Calculated properties

crystal & case & method & radial distance R of the 4 nearest B atoms from Li [Å] & radial force constant k$_r$ between Li and each of its 4 nearest B neighbours [eV/Å²] & radial distance R of the 6 nearest As atoms from Li [Å] & radial force constant k$_r$ between Li and each of its 6 nearest As neighbours [eV/Å²] \\
\hline
zinc-blende BAs & interstitial Li (Li$_{i}$), net charge +1 e & PBEsol & 2.11 & 3.0 & 2.44 & 2.7 \\